Calculated properties

| Formula | System | Functional | Remark | Passivation reaction energy (negative if exothermic) exchanging atoms with O2 molecules and H2 molecules (Fermi level at mid-gap of Si) [eV] | Passivation reaction energy (negative if exothermic) from H2O, releasing 1/2 H2 (Fermi level at mid-gap of Si) [eV] |
|---|---|---|---|---|---|
| dangling bond on a Si atom bonded to three Si, with added OH, near the interface of Al2O3 on Si(001) | 0.6 Å into the Si from interface 2, the lower (001) face of Si against Al2O3 | HISS | one site in one model; the site was built around H, so may be tight; a lower structure may be missing; its depth differs with its charge; not checked against measurements | -4.66 | -1.90 |